crystal & symmetry & system & theory & remark & result \\
\hline
lanthanum iridium oxide La₄IrO₇ & C2/m & -1.5% [010] uniaxial strain & SevenNet-0 (machine-learned potential) & - & ΔE vs. the undeformed cell 1.547 meV per atom; uniaxial tensile stress (negative in compression) -2.126 GPa \\
Mg-Ce-Pt-Cu compound Mg₄Ce₂PtCu & Amm2 & under +1.12% shear between [100] and [010] & PET-OMat-S (machine-learned potential) & - & ΔE vs. the undeformed cell 0.447 meV per atom; τ_shear 0.559 GPa \\
TaFe6Ga & P4/mmm & +3% uniaxial strain along [001], other dimensions held & PBEsol & doubtful & ΔE vs. the undeformed cell 8.240 meV per atom \\
Zr3GeO8 & I-42m & +2.4% shear strain between [001] and [110] & rigid-ion Morse (force field) & - & ΔE vs. the undeformed cell -1.807 meV per atom; τ_shear -1.447 GPa \\
Al₃InSb₃As & P3m1 & biaxially strained by -1% in the (112̄0) plane & PET-MAD-S 1.6 (machine-learned potential) & - & ΔE vs. the undeformed cell 1.894 meV per atom; average in-plane stress (tensile positive) -1.052 GPa \\
In6GaAs6Sb & R3m & +3.6% biaxial strain in the (0001) plane & PET-OMat-S (machine-learned potential) & - & ΔE vs. the undeformed cell 21.93 meV per atom; average in-plane stress (tensile positive) 3.095 GPa \\
barium yttrium zirconium oxide Ba₂YZrO₆ & C2/m & under biaxial strain of +2.25% in the (010) plane, other dimensions fixed & MACE-MPA-0 (machine-learned potential) & - & ΔE vs. the undeformed cell 12.43 meV per atom; average in-plane stress (tensile positive) 5.139 GPa \\
Zn2Ni12CuAg & Cmmm & -2.25% biaxial strain in the (001) plane & PET-OMat-S (machine-learned potential) & - & ΔE vs. the undeformed cell 10.66 meV per atom; average in-plane stress (tensile positive) -6.571 GPa \\
Ti₃GeN₂ & P6₃/mmc & biaxially strained by -1.5% in the (112̄0) plane & MACE-MPA-0 (machine-learned potential) & - & ΔE vs. the undeformed cell 7.202 meV per atom; average in-plane stress (tensile positive) -6.653 GPa \\
tantalum niobium carbide Ta₂Nb₂C₅ & Cm & biaxially strained by +1.2% in the (001) plane & PET-OMat-S (machine-learned potential) & - & ΔE vs. the undeformed cell 5.669 meV per atom; average in-plane stress (tensile positive) 6.190 GPa \\
Nb₂GeSe₂ & R3̄m & ε = -3.6% along [11̄00], all other strain components zero & r²SCAN+D3(BJ) & - & ΔE vs. the undeformed cell 12.32 meV per atom; uniaxial tensile stress (negative in compression) -5.418 GPa \\
disodium chromate & R3̄ & biaxially strained by -1% in the (0001) plane & LDA & - & ΔE vs. the undeformed cell 0.789 meV per atom; average in-plane stress (tensile positive) -0.899 GPa \\
Hg2Zn3Te5 & I-4m2 & -3% biaxial strain in the (001) plane & SevenNet-l3i5 (machine-learned potential) & - & ΔE vs. the undeformed cell 7.726 meV per atom; average in-plane stress (tensile positive) -1.289 GPa \\
Zr-In-Al-Ga compound Zr₄In₂AlGa & Cmmm & biaxially strained by -1% in the (001) plane & r²SCAN+D3(BJ) & - & ΔE vs. the undeformed cell 2.910 meV per atom; average in-plane stress (tensile positive) -2.205 GPa \\
Ga₄In₃Sb₃As₄ & R3m & biaxially strained by -2% in the (101̄0) plane & PBEsol & - & ΔE vs. the undeformed cell 7.883 meV per atom; average in-plane stress (tensile positive) -2.154 GPa \\
manganese mononitride & I4/mmm & biaxially strained by -2% in the (100) plane & PET-OMat-S (machine-learned potential) & - & ΔE vs. the undeformed cell 9.426 meV per atom; average in-plane stress (tensile positive) -9.325 GPa \\
CSi₅ & C222 & biaxially strained by +3% in the (010) plane & PET-OMat-S (machine-learned potential) & - & ΔE vs. the undeformed cell 14.91 meV per atom; average in-plane stress (tensile positive) 4.676 GPa \\
In₄N₂AsSb & P4̄m2 & +1.5% [100] uniaxial strain & PET-OMat-S (machine-learned potential) & - & ΔE vs. the undeformed cell 0.999 meV per atom; uniaxial tensile stress (negative in compression) 0.853 GPa \\
In3Ga4SbAs6 & Cm & -2% biaxial strain in the (001) plane & PBEsol & - & ΔE vs. the undeformed cell 8.639 meV per atom; average in-plane stress (tensile positive) -2.610 GPa \\
cobalt digermanide & Cmce & +2% [100] uniaxial strain & CHGNet 0.3.0 (machine-learned potential) & - & ΔE vs. the undeformed cell 1.132 meV per atom; uniaxial tensile stress (negative in compression) 0.514 GPa \\
In2Al5As6Sb & R3m & +1.5% uniaxial strain along [1-100], other dimensions held & PBEsol & - & ΔE vs. the undeformed cell 1.675 meV per atom; uniaxial tensile stress (negative in compression) 1.525 GPa \\
sodium aurate & Cmcm & +2% [010] uniaxial strain & AM05 & - & ΔE vs. the undeformed cell 1.925 meV per atom; uniaxial tensile stress (negative in compression) 1.915 GPa \\
Pt & Fm-3m & -1.2% uniaxial strain along [001] & PET-MAD-S 1.6 (machine-learned potential) & - & ΔE vs. the undeformed cell 0.274 meV per atom; uniaxial tensile stress (negative in compression) -0.503 GPa \\
RhGa & P213 & -1% biaxial strain in the (001) plane & PET-MAD-S 1.6 (machine-learned potential) & - & ΔE vs. the undeformed cell 2.092 meV per atom; average in-plane stress (tensile positive) -2.413 GPa \\
lanthanum silver selenide LaAg₅Se₄ & C2/m & biaxially strained by -0.8% in the (100) plane & SG4 & - & ΔE vs. the undeformed cell 0.455 meV per atom; average in-plane stress (tensile positive) -0.411 GPa \\
titanite-type CaGe2O5 & C2/c & +2.4% biaxial strain in the (100) plane & rigid-ion Morse (force field) & - & ΔE vs. the undeformed cell 12.79 meV per atom; average in-plane stress (tensile positive) 6.887 GPa \\
CdK₂SiTe₄ & I4̄2m & under biaxial strain of +3% in the (110) plane, other dimensions fixed & r2SCAN & - & ΔE vs. the undeformed cell 9.226 meV per atom; average in-plane stress (tensile positive) 1.366 GPa \\
SnTlSbBr₆ & P312 & biaxially strained by -2.4% in the (0001) plane & PET-OMAD-S (machine-learned potential) & - & ΔE vs. the undeformed cell 2.818 meV per atom; average in-plane stress (tensile positive) -0.494 GPa \\
WSe₃O₁₂ & C2 & +2% [001] uniaxial strain & PET-MAD-S 1.6 (machine-learned potential) & - & ΔE vs. the undeformed cell 3.042 meV per atom; uniaxial tensile stress (negative in compression) 5.037 GPa \\
NiRuCu3 & Imm2 & +2.25% shear strain between [010] and [100] & PET-MAD-S 1.6 (machine-learned potential) & - & ΔE vs. the undeformed cell 2.092 meV per atom; τ_shear 2.579 GPa \\
C4Cl4S3 & P-1 & +1.5% biaxial strain in the (001) plane, other dimensions held & r²SCAN+rVV10 & - & ΔE vs. the undeformed cell 0.759 meV per atom; average in-plane stress (tensile positive) 0.379 GPa \\
stannite ZnCu₂SiTe₄ & I4̄2m & biaxially strained by +1.5% in the (110) plane & PET-OMat-S (machine-learned potential) & - & ΔE vs. the undeformed cell 3.839 meV per atom; average in-plane stress (tensile positive) 1.448 GPa \\